compound & space group & system & method & remark & vacancy trapping energy of interstitial iodine neglecting zero-point energy (positive when trapping is favorable) [eV] & I–vacancy binding energy (relative to interstitial I, positive for attraction, with r2SCAN ZPE correction) [eV] \\
\hline
TiSi2 & Fddd & I trapped at a vacancy of Si, I next to 5 Ti and 9 Si & RPBE on rescaled r²SCAN geometries & not checked against measurements; the small cell strains the interstitial, raising its energy & 4.52 & 4.52 \\